First-principles data

Within B2GP-PLYP-D3(BJ)//ωB97X-D3(BJ), the gas-phase dissociative ionization e⁻ + GeHMe3 → GeMe3⁺ + H + 2 e⁻ (remark: not checked against measurements) is found to have a reaction threshold energy from thermochemistry at 0 K of 9.82 eV. Within ωB97M-V//ωB97X-D3(BJ), gas-phase negative ion formation via e⁻ + CHFCl2 → CFCl2⁻ + H (remark: not checked against measurements) is found to have a reaction threshold energy from thermochemistry at 0 K of 2.06 eV. Within ωB97M-V//ωB97X-D3(BJ), the gas-phase ion-pair formation e⁻ + IrMeCl3 → IrMeCl2⁺ + Cl⁻ + e⁻ (remark: not checked against measurements; a ground state's spin is unsure) is found to have a reaction threshold energy from thermochemistry at 0 K of 8.13 eV. Within B2GP-PLYP-D3(BJ)//ωB97X-D3(BJ), the gas-phase dissociative ionization e⁻ + Zn(SiH3)2 → Zn(SiH3)⁺ + SiH3 + 2 e⁻ (remark: not checked against measurements) is found to have a reaction threshold energy from thermochemistry at 0 K of 9.56 eV.